Task: estimate the r2SCAN+rVV10 result for a surface O atom (bonded to Si, and to Hf of the adsorbate; 0.3 Å below the adsorbate-free surface's top heavy atom) beside the adsorbed product of the step O-Hf(NEtMe)3* + tBuOH → O-Hf(NEtMe)2(OtBu)* + HNEtMe (earlier: Hf(NEtMe)4 binds at O-H and loses NEtMe as HNEtMe) on hydroxylated α-cristobalite SiO2(101) (single silanols, 4.9 OH/nm²) (surface coverage 0.61 nm⁻²) (remark: the product may have lower forms).
Answer: length of the O–Si bond 1.59 angstrom and d(O–Hf_ads) 1.98 angstrom